Calculated properties

| formula | symmetry | case | functional | remark | result |
|---|---|---|---|---|---|
| 4H-SiC | P63mc, No. 186 | Si_C–O_i complex, at a hexagonal (h) C lattice site, total spin moment 1 μB in the -1 charge state and 0 μB in the -2 charge state | DFT-r2SCAN | one charge is never the lowest (negative U); such values missed their lab check | Franck–Condon relaxation energy in charge state -1 after a vertical transition from charge state -2 0.67 eV; Huang–Rhys factor in charge state -1, starting from the geometry of charge state -2 14; effective vibrational energy ħΩ of the charge -1 state along the -1/-2 configuration coordinate 43 meV; Franck–Condon relaxation energy in charge state -2 after a vertical transition from charge state -1 0.67 eV; Huang–Rhys factor in charge state -2, starting from the geometry of charge state -1 14; effective vibrational energy ħΩ of the charge -2 state along the -1/-2 configuration coordinate 42 meV |
| HCOOH on the COD-covered Ru(0001) surface (1.3 COD nm⁻²) | - | 1.59 nm² cell, cod: 1,5-cyclooctadiene | RPBE//rev-vdW-DF2 | the same calculation in rev-vdW-DF2 missed its lab check on clean surfaces | energy of adsorption (negative = exothermic) -0.02 eV |
| silicon (100)-(2×1) with a single hydrogen on each dimer atom | - | etch step (*Si)2(*SiH)SiF + HF(g) + H2O(g) → (*Si)2SiF2 + *SiH2 + H2O(g) (HF breaking the Si-Si dimer bond, with H2O as the proton's relay), cell area 1.18 nm² | transition-state theory on ωB97M-V//r²SCAN+rVV10 with a CCSD(T) cluster correction | r2SCAN+rVV10 missed its lab check on barriers | log10 of the rate constant (s⁻¹) from the adsorbed state at 25 °C -10.1; log10 of the rate constant (s⁻¹) from the adsorbed state at 250 °C -0.9 |
| hydroxylated α-Al2O3(0001) (15.3 bridging OH/nm²) | - | band of the O-H stretch of OH bonded to two Al (the higher in wavenumber of 2 such; 3 modes per cell) at the reacting site before the step Ru(chd)(CO)3 → Ru(chd)(CO)2* + CO (chd = 1,3-cyclohexadiene), simulation cell of 1.4 nm² | DFT-PBEsol | not checked against measurements; rough, from few k-points | IR band intensity per simulation cell (sum over both field directions parallel to the surface) 14 km/mol |
| amorphous In-Ga-Zn oxide (In:Ga:Zn = 2:3:1) | - | O atom (neighbours Ga at 1.83 Å (which has 5 O), In at 2.04 Å (5 O), In at 2.18 Å (6 O)), defect-free, quenched sample 5, 1 eV broadening, energy scale calibrated to ZnO's measured peak | r²SCAN with half a core hole | such values missed their lab check; a learned potential made the glass | O K-edge onset energy (σ = 0.25 Mb) 531.58 eV; E_centroid (O K-edge XAS, 528–548 eV) 539.05 eV; position of the 1st of 4 absorption peaks at the O K edge 533.1 eV; photon energy of O K-edge absorption peak 2 of 4 538.3 eV; O K-edge XANES peak position (peak 3 of 4) 540.2 eV; E_peak (O K-edge XAS, peak 4 of 4) 545.8 eV |
| gaseous RuH2(CO)4 | - | name: tetracarbonyldihydridoruthenium | binary-encounter-Bethe (BEB) theory on G0W0 levels//ωB97X-D3(BJ) | not checked against measurements | Maxwellian EII rate coefficient at kT_e = 2 eV 3.7e-16 m³/s; Maxwellian EII rate coefficient at kT_e = 3 eV 3e-15 m³/s; Maxwellian EII rate coefficient at kT_e = 5 eV 2e-14 m³/s; Maxwellian EII rate coefficient at kT_e = 10 eV 1.1e-13 m³/s |
| amorphous In-Ga-Zn oxide (In:Ga:Zn = 5:1:6) | - | O atom (bonded to 1 In, 1 Ga and 2 Zn at 1.90 to 2.18 Å), defect-free, quenched sample 5 | HSE06 on r²SCAN geometries | such values missed their lab check; a learned potential made the glass | ¹⁷O quadrupolar coupling constant C_Q 2.87 MHz |
| ZrN | Fm-3m | Al on Zr's site at the coherent twin boundary through the cations on (111) | DFT-r2SCAN | - | aluminum Bader net charge at the nearest site to the fault plane 2.35 e; nearest-neighbor distance of Al on the site nearest the fault plane 2.09 angstrom; Bader charge of Al far from the fault 2.51 e; shortest interatomic distance to Al at a site far from the fault 2.14 angstrom; relaxation volume at a bulk-like site far from the fault plane -6.0 Å^3 |
| restructured, hydroxylated tetragonal-phase SrTiO3(001) slab, SrO-terminated, with OH bridging pairs of Sr and lattice OH, 6.6 OH per square nanometre swapped for Br | - | reaction OH(surface) + HBr(g) → Br(surface) + H2O(g), cell area 1.21 nm² | rev-vdW-DF2//r²SCAN+rVV10 | not checked against measurements; a rebuilt layer, which a real surface needn't reach | average reaction energy from zero to this coverage -0.65 eV; mean differential reaction energy over the coverage step from 5.0 per nm² to this coverage -0.26 eV |
| GaAs | F-43m | O on As's site at the Ga core of the perfect 60° dislocation, Burgers vector 1/2⟨110⟩, line along ⟨110⟩, glide plane (111), core structure: glide set, with a 5/7 ring and a single period, one defect per 16.0 Å of line | DFT-r2SCAN | not checked against measurements | (+1/-1) transition level above the bulk valence band maximum for the defect in bulk material 0.72 eV |
| Zr adatom on Nb(110) | - | - | transition-state theory on PBEsol with r²SCAN+rVV10's prefactor | the same calculation in r2SCAN+rVV10 missed its lab check on barriers | adatom hop rate per path along the easy diffusion direction at 25 °C 2e+09 s⁻¹; adatom hop rate per path along the easy diffusion direction at 100 °C 7.6e+09 s⁻¹; adatom hop rate per path along the easy diffusion direction at 250 °C 3.4e+10 s⁻¹ |
| breaking of the Si–N bond of SiF2-NH by a water molecule with the aid of H3PO4 in aqueous medium (silicon nitride modeled as the ring cluster SiF2NH(SiH2NH)2) | - | 3 added explicit waters, c(etchant) = 1 mol/L, along the associative path | ωB97M-V/C-PCM//B3LYP-D4 | this method missed its lab check | Gibbs free energy change at 25 °C from the separated reactants to transition state 4 (in which 2 H transfers occur) 27.2 kJ/mol; G_rel of the 4th intermediate (adduct, 25 °C, separated reactants as reference) -40.5 kJ/mol; Gibbs energy of the fifth transition state relative to the separated reactants (Si-O breaks and 3 H transfers, 25 °C) 44.9 kJ/mol; ΔG(INT5, adduct) at 25 °C relative to separated reactants 25.4 kJ/mol; Gibbs energy of the sixth transition state relative to the separated reactants, H transfer, 25 °C 31.7 kJ/mol; relative Gibbs energy of adduct IM6 at 25 °C (separated reactants = 0) 12.9 kJ/mol |
| aqueous oxidation of the Si-Si bond of SiH(OSiH3)(SiH3)-SiH3 (a cluster model of silicon's native oxide) by H2O2 with F⁻ | - | nonconcerted oxidation, 3 additional explicit H₂O, 1 M preformed etchant complex | r²SCAN-D4/SMD//B3LYP-D4 | this method missed its lab check | ΔG(separated reactants → reactant complex) at 25 °C 20.7 kJ/mol; Gibbs free energy of the first transition state (Si-O bond formation and H transfer) relative to the separated reactants at 25 °C 39.5 kJ/mol; G(adduct intermediate) − G(separated reactants) at 25 °C 39.6 kJ/mol; relative Gibbs energy of TS2 at 25 °C (forming Si-O, breaking Si-Si and O-O, transferring H, separated reactants = 0) 44.4 kJ/mol; relative free energy of the product complex (PC) at 25 °C, with the sum of the isolated reactants set to zero -497.4 kJ/mol |
| Ir(111) covered by a quarter monolayer of fcc-hollow O in a (2×2) structure | - | band of the skeletal bend at C bonded to three C and Ru (the 2nd highest in wavenumber of 4 such; one mode per cell) at the reacting site after the step Ru(EtCp)2 → C14H17Ru* + H* (Ru(EtCp)2 dissociates at a C-H bond of an ethyl's CH3), simulation cell of 1.0 nm² | DFT-PBEsol | such values missed their lab check in r2SCAN+rVV10; the product may have lower forms | band position (harmonic approximation) 639 cm-1 |
| α-cristobalite SiO2(101) surface with 4.9 single silanol groups per nm² | - | band of the symmetric Si-O stretch of O bonded to two Si (mixed with the motion of the slab's own bonds; one mode per cell) at the reacting site after the step O-H* + SiPh(OMe)3 → O-SiPh(OMe)2* + MeOH, simulation cell of 1.6 nm² | r²SCAN+rVV10 | not checked against measurements; the product may have lower forms; less sure, as it couples to atoms that were held | infrared intensity per cell for polarization perpendicular to the surface 1.0 km/mol |
| gaseous MnEt(CO)5 | - | name: pentacarbonyl(ethyl)manganese | G0W0@ωB97X-D3(BJ)//ωB97X-D3(BJ) | not checked against measurements | negative of the energy of occupied level 13 relative to vacuum, counted from the highest, degenerate levels grouped 16.4 eV; negative of the energy of occupied level 14 relative to vacuum, counted from the highest, degenerate levels grouped 17.1 eV; negative of the energy of occupied level 15 relative to vacuum, counted from the highest, degenerate levels grouped 19.1 eV; negative of the energy of occupied level 16 relative to vacuum, counted from the highest, degenerate levels grouped 19.6 eV; negative of the energy of occupied level 17 relative to vacuum, counted from the highest, degenerate levels grouped 20.1 eV; negative of the energy of occupied level 18 relative to vacuum, counted from the highest, degenerate levels grouped 23.7 eV |
| OSG (SiCOH) with one methyl group per three Si atoms (modeled as Si30C10O55H30) | - | reaction Si-CH3 + H2S → Si-SH + CH4 of one molecule with one Si-CH3 bond, scission of a representative 1.84 Å bond, with 3 O and 1 C around the attacked silicon and 3 H and 1 Si around the leaving carbon, whose other bonds lie 107°, 113° and 114° from it | rev-vdW-DF2 on r²SCAN+rVV10 geometries | the same calculation in r2SCAN+rVV10 missed its lab check on reaction energies; the glass is a bond-switching model | reaction energy ΔE (from the isolated molecule and bare glass, byproduct released as gas, negative if favorable) -0.57 eV |
| pristine Ta(110) | - | surface Ta atom (bonded to 10 Ta, and to 2 O of the adsorbate; 0.1 Å above the adsorbate-free surface's top heavy atom; one of 2 alike) beside reacted O3 (split into 3 × O (on Ta)), 0.81 nm⁻² coverage | r²SCAN ΔSCF on r²SCAN+rVV10 geometries | other products may be lower | Ta 4f7/2 BE (vs. E_F, one-point calibration to experiment) 22.60 eV; XPS chemical shift of Ta 4f7/2 from the substrate component 1.03 eV; Ta 4f7/2 BE shift from the substrate line (initial-state part only) 1.09 eV; final-state contribution to the Ta 4f7/2 core-level shift relative to the substrate peak -0.06 eV |
| gaseous InMe2(iPr-amd) | - | name: (N,N'-diisopropylacetamidinato)dimethylindium | PBE0-D3(BJ)//ωB97X-D3(BJ) | not checked against measurements | vertical ionisation energy (VIE) 7.19 eV; adiabatic ionisation energy 6.87 eV |
| ZrSiO4 | I41/amd, No. 141 | La_Zr, Q = +1, S = 1, ~C1 | DD-PBE0 on HSE06 geometries | the defect's images may have set the spin's place | spin population summed over all La atoms 0.01 electrons; spin population summed over all O atoms 2.06 electrons; spin population summed over all Si atoms -0.03 electrons; spin population summed over all Zr atoms -0.04 electrons |
| NbP | I41md | free-standing 1.09 nm thick (112) film, 10 atomic layers, unlike faces with the top one Nb-terminated, with 3.4 H atoms/nm² adsorbed in an ordered layer on the top face, 300 K, current along [1-10] | DFT-r2SCAN | not checked against measurements; magnetic here, unlike the bulk, perhaps spuriously; functionals differ widely on its moments | ballistic conductance per width G/W at -0.2 eV relative to the Fermi level 1.33 G₀/nm; ballistic conductance per width G/W at -0.1 eV relative to the Fermi level 1.96 G₀/nm; ballistic conductance per width G/W at +0.1 eV relative to the Fermi level 2.89 G₀/nm; ballistic conductance per width G/W at +0.2 eV relative to the Fermi level 3.32 G₀/nm |
| S in place of Si at the coincidence-lattice heterointerface of C54 TiSi2(001) and N-terminated TiN(111) | - | substituting on the most compressed Si site, one solute atom per 1.38 nm², matched at 7:19 surface cells, rotated by 4.2°, TiN strained by -3.1% and -3.6%, with a the shortest axis and c the longest | DFT-r2SCAN | not checked against measurements; an idealized interface, with no sites tried inside the TiN; the solute relaxes over 1 Å off that site | segregation energy relative to a substitutional site in bulk TiSi2 (negative = favorable segregation) 0.66 eV |
| formation of Ru(OH)BrF4 from RuOF4 and HBr via gas-phase addition | - | - | r²SCAN-D4//ωB97X-D3(BJ) | not checked against measurements; spin-contaminated | enthalpy change from reactants to products at 298 K -15.6 kJ/mol |
| wurtzite ZnO with Be on 25% of the cation sites | - | (0001) film at +1% biaxial strain, one quasi-random Zn36Be12O48 cell, lowest unconstrained path found for polarization reversal in 48 formula units | r²SCAN+rVV10 | not checked against measurements | ferroelectric switching barrier 57.5 meV per formula unit |
| Nb4N3 | I4/mmm, No. 139 | La_Nb, most stable of the symmetry-inequivalent sites | PBEsol on r²SCAN geometries | not checked against measurements | defect formation energy of dissolved La, chemical potentials fixed by bulk La and bulk Nb 1.87 eV |
| quartz-type GeO2 | - | Y_Ge, charge +2, spin 3/2, about C1 symmetry, nucleus: O with 1 Ge at 1.71 Å and 1 Y at 1.98 Å, 2.96 Å from the atom with the most spin | r²SCAN on HSE06 geometries | a lower, rearranged state exists; a state with opposed spins is lower; the ground state is unsure | ¹⁷O nuclear quadrupole coupling e²Qq/h -4.43 MHz; Voronoi atomic spin population ρ 0.087 electrons |
| interstitial O in amorphous In-Ga oxide (In:Ga = 1:5) | - | at a site where it rests at charge 0 as a peroxide ion, with O bonded to Ga at 1.97 Å, Ga at 2.01 Å, and O bonded to Ga at 1.95 Å, In at 2.23 Å | HSE06 (relaxed in HSE06) | a learned potential made the glass; not checked against measurements, and a related check on crystals missed; one site in one model | E(−/2−) - E_VBM 1.43 eV |
| wurtzite GaN | P63mc | Os on Ga's site, charge +3, spin 1, about C3v symmetry, nucleus: Ga with 4 N at 1.92 to 2.08 Å, 3.29 Å from the atom with the most spin, mean of 3 alike | DFT-HSE06 | the isotropic part lacks core polarization | gallium-69 contact hyperfine constant 4.15 MHz; Ga-69 dipolar hyperfine constant A_dip (A∥ = A_iso + 2A_dip) 3.74 MHz |
| near-interface V_Ga for SiO2 on polar-face Al0.25Ga0.75N | - | 0.8 Å into the Al0.25Ga0.75N from interface 1, the metal face, (0001), of Al0.25Ga0.75N against SiO2, at a site bonded to 3 N + 1 O, Fermi level at the VBM of Al0.25Ga0.75N, against α-Ga | DFT-r2SCAN | one site in one model; includes a wider rearrangement of the stack; not checked against measurements | formation energy (q = +2) 3.40 eV; formation energy (q = +1) 4.78 eV; formation energy (q = 0) 6.43 eV; formation energy (q = -2) 9.40 eV |
| wurtzite AlN | P63mc, No. 186 | Ge_Al–Si_Al complex, charge -1, spin 1/2, about Cs symmetry, nucleus: N with 3 Al at 1.83 to 1.87 Å and 1 Ge at 2.03 Å, 2.03 Å from the atom with the most spin, mean of 2 alike | r²SCAN on HSE06 geometries | this charge is never the stable one; in a test radical the isotropic part was over 25% off the all-electron value | ¹⁴N isotropic hyperfine coupling constant 8.96 MHz; ¹⁴N anisotropic hyperfine constant b (A∥ = a + 2b) 2.19 MHz |
| Mo3Si | Pm-3n, No. 223 | indium diffusion by exchange with a vacancy, replacing molybdenum, with a molybdenum-site vacancy as its partner | DFT-r2SCAN | this method missed its lab check; an upper bound | diffusion activation energy at constant vacancy concentration 1.91 eV |
| Si–O bond cleavage in Si(OH)3-OAl(OH)2(H2O) (aluminum silicate cluster model) by H3PO4 in aqueous solution | - | 3 added explicit waters, c(etchant) = 1 mol/L, along the associative path | r²SCAN-D4/SMD//B3LYP-D4 | this method missed its lab check; the change with temperature is unreliable; the metal has fewer neighbors than in many solids, so may react far more easily than its film; the metal may hold too few waters; forms with a further bridge, which can be much lower, were left out | log₁₀(k_TST/s⁻¹) per bond (80 °C, [etchant] = 1 M) 3.0; log₁₀(k_TST/s⁻¹) per bond (160 °C, [etchant] = 1 M) 4.7 |